Calculated properties

DFT-r2SCAN run on CuLaSrO4 [#107] finished: shear modulus = 79 GPa, Young's modulus = 201 GPa
r2SCAN+U run on TiFeSr2O6 [#123] finished: shear modulus = 112 GPa, Young's modulus = 277 GPa